Simulation summary

- layered hexagonal phase of GaN with an yttrium cation fraction of 25%, constrained to stay flat, zero pressure, one Ga36Y12N48 SQS: r²SCAN+rVV10 (remark: not checked against measurements) energy relative to the wurtzite phase 311.1 meV per formula unit
- layered hexagonal GaN, held flat, relaxed lattice, no epitaxial constraint: r²SCAN+rVV10 (remark: not checked against measurements) energy relative to the wurtzite phase 490.2 meV per formula unit
- AlN in the flat-layer P6_3/mmc-type hexagonal structure (planarity imposed), with Mg on 33.3% and V on 16.7% of cation sites, zero pressure, one Al24Mg16V8N48 SQS: DFT-r2SCAN (remark: not checked against measurements) energy relative to the wurtzite phase 44.3 meV per formula unit
- AlN in the flat-layer P6_3/mmc-type hexagonal structure (planarity imposed), with Be on 12.5% and Si on 12.5% of cation sites, zero pressure, one Al36Be6Si6N48 SQS: DFT (LDA) (remark: not checked against measurements) energy relative to the wurtzite phase 232.7 meV per formula unit
- layered hexagonal phase of Ga0.75Sc0.25N with a lutetium cation fraction of 12.5%, constrained to stay flat, zero pressure, one Ga30Sc12Lu6N48 SQS: DFT (LDA) (remark: not checked against measurements) energy relative to the wurtzite phase 160.9 meV per formula unit
- NaCl-type Al0.75Sc0.25N with Zr on 18.8% of cation sites, compensated by 6.25% cation-site vacancies, zero pressure, one Al24Sc12Zr9N48 SQS: DFT-r2SCAN (remark: the same calculation in r2SCAN+rVV10 missed its lab check) energy relative to the wurtzite phase 51.5 meV per formula unit
- rock salt Al0.83Sc0.17N with Lu on 8.33% of the cation sites, stress-free, one quasi-random Al36Sc8Lu4N48 cell: DFT-PBEsol (remark: the same calculation in r2SCAN+rVV10 missed its lab check) energy relative to the wurtzite phase 121.0 meV per formula unit
- zinc blende GaN doped with 41.7% In on the cation sites, zero pressure, one Ga28In20N48 SQS: r²SCAN+rVV10 (remark: not checked against measurements) energy relative to the wurtzite phase 7.7 meV per formula unit
- NaCl-type Al0.67Sc0.33N with Ge on 18.8% of cation sites, compensated by 6.25% cation-site vacancies, zero pressure, one Al20Sc16Ge9N48 SQS: DFT-PBEsol (remark: the same calculation in r2SCAN+rVV10 missed its lab check) energy relative to the wurtzite phase 69.7 meV per formula unit
- rock salt GaN with Zn on 16.7% of the cation sites and Ti on 16.7% of the cation sites, stress-free, one quasi-random Ga32Zn8Ti8N48 cell: DFT-r2SCAN (remark: the same calculation in r2SCAN+rVV10 missed its lab check) energy relative to the wurtzite phase 629.6 meV per formula unit
- Sc-substituted GaN in the rocksalt structure (Sc cation-site fraction 25%), zero pressure, one Ga36Sc12N48 SQS: DFT (LDA) (remark: the same calculation in r2SCAN+rVV10 missed its lab check) energy relative to the wurtzite phase 415.8 meV per formula unit
- magnesium and hafnium co-doped AlN, rocksalt phase, at 16.7% and 16.7% of the cation sites, respectively, zero pressure, one Al32Mg8Hf8N48 SQS: DFT (LDA) (remark: the same calculation in r2SCAN+rVV10 missed its lab check) energy relative to the wurtzite phase 27.7 meV per formula unit
- Lu-substituted Al0.75Sc0.25N in the rocksalt structure (Lu cation-site fraction 8.33%), zero pressure, one Al32Sc12Lu4N48 SQS: r²SCAN+rVV10 (remark: this method missed its lab check) energy relative to the wurtzite phase 154.8 meV per formula unit
- cubic zinc-blende GaN with 25% of the cations substituted by Zn and 25% by Zr, zero pressure, one Ga24Zn12Zr12N48 SQS: DFT (LDA) (remark: not checked against measurements) energy relative to the wurtzite phase 35.9 meV per formula unit
- layered hexagonal (held flat) Ga0.75Sc0.25N with O on 12.5% of the anion sites and compensating vacancies on 4.17% of the cation sites, stress-free, one quasi-random Ga34Sc12N42O6 cell: DFT (LDA) (remark: not checked against measurements) energy relative to the wurtzite phase 221.6 meV per formula unit
- Lu-substituted AlN in the rocksalt structure (Lu cation-site fraction 16.7%), zero pressure, one Al40Lu8N48 SQS: HSE06 on r²SCAN+rVV10 geometries (remark: the same calculation in r2SCAN+rVV10 missed its lab check) energy relative to the wurtzite phase 321.5 meV per formula unit